Computed values

ZrCu (No. 8)
functional: PBEsol
near-Fermi-level density of states (DOS, window half-width ≈ 0.2 eV): 1.040 states/eV per atom

ReRu3 (P63/mmc), +1.5% biaxial strain in the (10-10) plane
functional: PBE
near-Fermi-level density of states (DOS, window half-width ≈ 0.2 eV): 0.713 states/eV per atom

GaIn₂Lu (No. 123), +0.8% [100] uniaxial strain
functional: r²SCAN
near-Fermi-level density of states (DOS, window half-width ≈ 0.2 eV): 0.379 states/eV per atom
mean Fermi speed: 7.711 10⁵ m/s

ordered In₀.₅Ga₀.₅ (No. 39), -1.2% [001] uniaxial strain
functional: LAK
near-Fermi-level density of states (DOS, window half-width ≈ 0.2 eV): 0.209 states/eV per atom

Ga₂Sb₃N₄As (No. 44)
functional: LDA
remark: doubtful
near-Fermi-level density of states (DOS, window half-width ≈ 0.2 eV): 0.212 states/eV per atom

MnNiAl (P63/mmc), +2% uniaxial strain along [1-100]
functional: PBE
near-Fermi-level density of states (DOS, window half-width ≈ 0.2 eV): 0.650 states/eV per atom
spin polarization near EF: -41.65 %
max. atomic spin moment ms: 2.998 μB
strain energy per atom: 3.143 meV atom⁻¹
uniaxial tensile stress (negative in compression): 4.001 GPa

FeBNP (No. 187)
functional: rev-vdW-DF2
remark: not the ground state
near-Fermi-level density of states (DOS, window half-width ≈ 0.2 eV): 0.518 states/eV per atom
mean Fermi speed: 3.449 10⁵ m/s
spin polarization near EF: 20.73 %
max. atomic spin moment ms: 1.175 μB

SbBP2 (P-4m2)
functional: PBEsol
near-Fermi-level density of states (DOS, window half-width ≈ 0.2 eV): 0.323 states/eV per atom
mean Fermi speed: 7.835 10⁵ m/s

Ag₂LaLi (No. 123), -0.8% [110] uniaxial strain
functional: LDA (VWN)
near-Fermi-level density of states (DOS, window half-width ≈ 0.2 eV): 0.650 states/eV per atom
mean Fermi speed: 5.171 10⁵ m/s

ZrNiAl (P-62m)
functional: PBEsol
near-Fermi-level density of states (DOS, window half-width ≈ 0.2 eV): 0.531 states/eV per atom

CoAl4 (I4/m)
functional: revTPSS
near-Fermi-level density of states (DOS, window half-width ≈ 0.2 eV): 0.464 states/eV per atom

WTiC (No. 156), 10 GPa
functional: r²SCAN
near-Fermi-level density of states (DOS, window half-width ≈ 0.2 eV): 0.234 states/eV per atom
mean Fermi speed: 2.421 10⁵ m/s